When the Σ5 (310)[001] symmetric tilt coincidence-site-lattice boundary in CsCl-type NiAl with Sn occupying the Ni site (area per solute atom of 0.78 nm²) is calculated with r2SCAN (remark: not checked against measurements), the segregation energy from a substitutional site in bulk NiAl (negative if bound) (most stable site) is -1.82 eV.